Computed values

Q: What does DFT-r2SCAN give for arsenopyrite-type RuSbTe?
A: The square root of the per-axis mean-square displacement (MSD) of Ru at 298 K is 0.057 Å, the square root of the per-axis mean-square displacement (MSD) of Sb at 298 K is 0.065 Å and the square root of the per-axis mean-square displacement (MSD) of Te at 298 K is 0.062 Å.

Task: estimate the DFT-r2SCAN result for ScRhTe (space group F-43m) (at 600 K).
Answer: phonon frequency below which 50% of the heat is carried 68 cm⁻¹ and phonon frequency below which 90% of the heat is carried 117 cm⁻¹

Q: What does r2SCAN+U give for triclinic Cu2MnO5 (space group No. 2) (remark: without LO-TO splitting)?
A: The top zone-centre optical mode is 886 cm⁻¹.

Task: estimate the DFT-r2SCAN result for stannite Cu2Se4SiZn.
Answer: energy above the convex hull 6 meV per atom, E_coh per atom 3.49 eV atom⁻¹ and ρ 5.27 g/cm3
When Cu2Se4SiZn (orthorhombic, Pmn21) is measured, the density is 5.22 g/cm³ (experimental density).

Task: estimate the DFT-r2SCAN result for Pr(SO4)Cl (space group P21/c) (at 300 K).
Answer: 50% quantile of the κL-weighted phonon frequency distribution for a 100 nm grain size 54 cm⁻¹ and 90% quantile of the κL-weighted phonon frequency distribution for a 100 nm grain size 215 cm⁻¹

Task: estimate the r2SCAN+rVV10 result for rhombohedral CsLuS2 (space group No. 166).
Answer: square root of the per-axis mean-square displacement (MSD) of Cs at 0 K 0.045 Å, square root of the per-axis mean-square displacement (MSD) of Lu at 0 K 0.034 Å and square root of the per-axis mean-square displacement (MSD) of S at 0 K 0.051 Å

Task: estimate the DFT-r2SCAN result for tetragonal As2Ca4S (space group No. 122).
Answer: square root of the per-axis mean-square displacement (MSD) of Ca at 298 K 0.105 Å, square root of the per-axis mean-square displacement (MSD) of As at 298 K 0.093 Å and square root of the per-axis mean-square displacement (MSD) of S at 298 K 0.117 Å

Q: What does DFT-r2SCAN give for orthorhombic Ba4InO8Ta (space group No. 65)?
A: The average vibrational frequency of the barium atoms is 104 cm⁻¹, the average vibrational frequency of the indium atoms is 184 cm⁻¹, the average vibrational frequency of the tantalum atoms is 181 cm⁻¹ and the average vibrational frequency of the oxygen atoms is 354 cm⁻¹.

Task: estimate the DFT-r2SCAN result for orthorhombic B7Mg (space group No. 74).
Answer: Frohlich parameter (hole) 2.3 and Fröhlich coupling constant αe 1.8

Task: estimate the r2SCAN+rVV10 result for AlPS4 (space group I222).
Answer: energy above the convex hull 10 meV per atom, E_coh per atom 3.94 eV atom⁻¹ and ρ 2.11 g/cm3

Q: What does DFT-r2SCAN give for orthorhombic AlNOZn (space group No. 26)?
A: The root-mean-square displacement of oxygen atoms along a at 298 K is 0.075 Å, the rms displacement of O along the b axis at 298 K is 0.067 Å, the r.m.s. amplitude of thermal vibration of O along the c-axis at T = 298 K is 0.065 Å, the root-mean-square displacement of nitrogen atoms along a at 298 K is 0.063 Å, the rms displacement of N along the b axis at 298 K is 0.069 Å and the r.m.s. amplitude of thermal vibration of N along the c-axis at T = 298 K is 0.071 Å.

Q: What does r2SCAN and r2SCAN+rVV10 give for tetragonal Ag2MgSnTe4 (space group No. 121)?
A: The static dielectric constant κ is 11.5.

Task: estimate the r2SCAN+rVV10 result for GaSbO3 (space group R-3) (remark: without LO-TO splitting).
Answer: top zone-centre optical mode 757 cm⁻¹

Task: estimate the r2SCAN + SOC result for conduction-band electrons in tetragonal Pd4Sb4TiZr2 (space group No. 121) (remark: The undoped crystal's own electrons and holes change the coefficient by 10 μV/K or more up to 10¹⁸ per cm³ at 600 K and up to 10¹⁹ at 900 K, and the second set's often at heavier doping and lower temperature too. Those values hang on the gap, and on giving electrons and holes the same relaxation time. HSE06 gives these bands a gap of 0.79 eV).
Answer: Seebeck coefficient S at T = 600 K and doping concentration 1e+18 cm⁻³ -542 μV K⁻¹, Seebeck coefficient S at T = 600 K and doping concentration 1e+19 cm⁻³ -491 μV K⁻¹, Seebeck coefficient S at T = 600 K and doping concentration 1e+20 cm⁻³ -301 μV K⁻¹ and Seebeck coefficient S at T = 600 K and doping concentration 1e+21 cm⁻³ -133 μV K⁻¹

Q: What does r2SCAN + SOC give for conduction-band electrons in rhombohedral InP3 (space group No. 166) (remark: The undoped crystal's own electrons and holes change the coefficient by 10 μV/K or more up to 10²⁰ per cm³ at 300 K, up to 10²⁰ at 600 K and up to 10²⁰ at 900 K, and the second set's often at heavier doping and lower temperature too. Those values, of which some even have their sign reversed, hang on the overlap, and on giving electrons and holes the same relaxation time. r2SCAN can close a real gap. HSE06 gives these bands no gap)?
A: The Seebeck coefficient S at T = 900 K and doping concentration 1e+18 cm⁻³ is 27 μV K⁻¹, the Seebeck coefficient S at T = 900 K and doping concentration 1e+19 cm⁻³ is 26 μV K⁻¹, the Seebeck coefficient S at T = 900 K and doping concentration 1e+20 cm⁻³ is 21 μV K⁻¹ and the Seebeck coefficient S at T = 900 K and doping concentration 1e+21 cm⁻³ is -29 μV K⁻¹.

Task: estimate the r2SCAN+rVV10 and r2SCAN result for Bi2TeS2 (space group R-3m).
Answer: frequency ω of the strongest infrared-active mode 166 cm⁻¹, integrated molar absorption coefficient of the strongest IR band 2411 km/mol, IR intensity summed over all modes 4447 km/mol and frequency of the highest polar LO mode 246 cm⁻¹

Task: estimate the r2SCAN + SOC result for holes in monoclinic O2S3Sb2Sr2 (space group No. 12).
Answer: peak relaxation-time-normalized power factor at 300 K 8.7 ×10¹⁰ W/(m K² s), peak relaxation-time-normalized power factor at 600 K 28 ×10¹⁰ W/(m K² s) and peak relaxation-time-normalized power factor at 900 K 48 ×10¹⁰ W/(m K² s)

Q: What does r2SCAN+U give for MgNiO4Si olivine (absolute temperature 300 K)?
A: The phonon thermal conductivity in the a direction inside one 100 nm grain is 5.0 W/mK, the κL along b in a single 100 nm grain is 7.5 W/mK and the κL ∥ c (within one 100 nm grain) is 7.9 W/mK.

Q: What does HSE06 + SOC give for conduction-band electrons in orthorhombic Ag2SeSnTe2 (space group No. 36)?
A: The peak relaxation-time-normalized power factor at 300 K is 3.9 ×10¹⁰ W/(m K² s), the peak relaxation-time-normalized power factor at 600 K is 9.8 ×10¹⁰ W/(m K² s) and the peak relaxation-time-normalized power factor at 900 K is 12 ×10¹⁰ W/(m K² s).

Task: estimate the r2SCAN + SOC result for holes in CaLaON (space group P4/mmm) (remark: The undoped crystal's own electrons and holes change the coefficient by 10 μV/K or more up to 10¹⁹ per cm³ at 600 K and up to 10²⁰ at 900 K, and the second set's often at heavier doping and lower temperature too. Those values, of which some even have their sign reversed, hang on the gap, and on giving electrons and holes the same relaxation time. r2SCAN usually makes a gap too narrow. HSE06 gives these bands a gap of 0.90 eV).
Answer: (S²σ/τ)_max at T = 300 K subject to abs(S) ≥ 100 μV/K 5.7 ×10¹⁰ W/(m K² s) and (S²σ/τ)_max at T = 600 K subject to abs(S) ≥ 100 μV/K 25 ×10¹⁰ W/(m K² s)

Q: What does r2SCAN + SOC give for tetragonal AsCuMg (space group No. 129) (remark: The undoped crystal's own electrons and holes change the coefficient by 10 μV/K or more up to 10¹⁹ per cm³ at 300 K, up to 10²⁰ at 600 K and up to 10²⁰ at 900 K, and the second set's often at heavier doping and lower temperature too. Those values hang on the gap, and on giving electrons and holes the same relaxation time. r2SCAN usually makes a gap too narrow. HSE06 gives these bands a gap of 0.16 eV)?
A: The σaa/τ at zero doping and T = 300 K is 0.54 ×10¹⁸ per Ω m s, the σaa/τ at zero doping and T = 600 K is 3.6 ×10¹⁸ per Ω m s, the σaa/τ at zero doping and T = 900 K is 8.7 ×10¹⁸ per Ω m s, the relaxation-time-normalized electrical conductivity of the undoped crystal parallel to the c axis at 300 K is 0.37 ×10¹⁸ per Ω m s, the relaxation-time-normalized electrical conductivity of the undoped crystal parallel to the c axis at 600 K is 2.4 ×10¹⁸ per Ω m s and the relaxation-time-normalized electrical conductivity of the undoped crystal parallel to the c axis at 900 K is 5.7 ×10¹⁸ per Ω m s.

Task: estimate the HSE06 + SOC result for monoclinic AgAuTe4 (space group No. 13).
Answer: Seebeck coefficient along the most conductive principal axis at 300 K without doping -47 μV K⁻¹, Seebeck coefficient along the most conductive principal axis at 600 K without doping -94 μV K⁻¹, Seebeck coefficient along the most conductive principal axis at 900 K without doping -54 μV K⁻¹, intrinsic Seebeck coefficient along the second most conductive axis at 300 K 24 μV K⁻¹, intrinsic Seebeck coefficient along the second most conductive axis at 600 K 41 μV K⁻¹ and intrinsic Seebeck coefficient along the second most conductive axis at 900 K -4 μV K⁻¹

Q: What does r2SCAN + SOC give for holes in triclinic C9H6O7Sr (space group No. 2) (remark: The holes are so heavy that they may hop rather than move in bands, which the calculation assumes)?
A: The peak relaxation-time-normalized power factor at 300 K is 6.0 ×10¹⁰ W/(m K² s), the peak relaxation-time-normalized power factor at 600 K is 6.3 ×10¹⁰ W/(m K² s) and the peak relaxation-time-normalized power factor at 900 K is 5.5 ×10¹⁰ W/(m K² s).

Task: estimate the DFT-r2SCAN result for BiTaO4 (space group Pnc2).
Answer: wavenumber of the most intense Raman band 276 cm⁻¹, percentage share of the strongest Raman line in the spectrum's area 9, scattering efficiency of the strongest Raman line 180 ×10⁻⁹ per cm per sr, spectrally integrated Raman efficiency (all bands) 1900 ×10⁻⁹ per cm per sr and mean ε∞ 5.48

Task: estimate the r2SCAN+rVV10 result for rhombohedral AlCuP2S6 (space group No. 146) (remark: without LO-TO splitting).
Answer: top zone-centre optical mode 575 cm⁻¹

Task: estimate the r2SCAN+rVV10 result for monoclinic H2Rb2Te (space group No. 15) (remark: has imaginary modes; without LO-TO splitting).
Answer: top zone-centre optical mode 4254 cm⁻¹

Q: What does DFT-r2SCAN give for Ca2MgPd2 (space group Immm)?
A: The average vibrational frequency of the calcium atoms is 155 cm⁻¹, the average vibrational frequency of the magnesium atoms is 222 cm⁻¹ and the average vibrational frequency of the palladium atoms is 94 cm⁻¹.

Task: estimate the HSE06 + SOC result for holes in trigonal BiO6PdSb (space group No. 149).
Answer: Seebeck coefficient S at T = 300 K and doping concentration 1e+18 cm⁻³ 420 μV K⁻¹, Seebeck coefficient S at T = 300 K and doping concentration 1e+19 cm⁻³ 231 μV K⁻¹, Seebeck coefficient S at T = 300 K and doping concentration 1e+20 cm⁻³ 110 μV K⁻¹ and Seebeck coefficient S at T = 300 K and doping concentration 1e+21 cm⁻³ 78 μV K⁻¹

Task: estimate the r2SCAN+U and HSE06 result for tetragonal perovskite O3PbV.
Answer: elastic modulus c11 167 GPa, elastic modulus c12 96.8 GPa, elastic modulus c13 43.5 GPa, elastic modulus c33 46.6 GPa, elastic modulus c44 51.0 GPa and elastic modulus c66 96.1 GPa

Q: What does DFT-r2SCAN give for rhombohedral Bi6O12Se (space group No. 148) (absolute temperature 300 K)?
A: The cubic-to-harmonic force ratio in percent at classical thermal displacements is 16, the percent of heat-carrying phonon scattering due to four-phonon processes is 15 and the percentage contribution of tunneling to thermal conductivity is 27.

Q: What does r2SCAN+U give for orthorhombic CrF5K2O (space group No. 63)?
A: The square root of the per-axis mean-square displacement (MSD) of K at 0 K is 0.066 Å, the square root of the per-axis mean-square displacement (MSD) of Cr at 0 K is 0.048 Å, the square root of the per-axis mean-square displacement (MSD) of O at 0 K is 0.081 Å and the square root of the per-axis mean-square displacement (MSD) of F at 0 K is 0.074 Å.

Task: estimate the r2SCAN + SOC result for conduction-band electrons in cubic NNd (space group No. 225) (remark: The undoped crystal's own electrons and holes change the coefficient by 10 μV/K or more up to 10¹⁸ per cm³ at 300 K, up to 10¹⁹ at 600 K and up to 10²⁰ at 900 K, and the second set's often at heavier doping and lower temperature too. Those values hang on the gap, and on giving electrons and holes the same relaxation time. r2SCAN usually makes a gap too narrow. In the DFT code and without spin-orbit coupling, HSE06 gives these bands a gap of 0.58 eV).
Answer: Seebeck coefficient S at T = 300 K and doping concentration 1e+18 cm⁻³ -159 μV K⁻¹, Seebeck coefficient S at T = 300 K and doping concentration 1e+19 cm⁻³ -160 μV K⁻¹ and Seebeck coefficient S at T = 300 K and doping concentration 1e+20 cm⁻³ -59 μV K⁻¹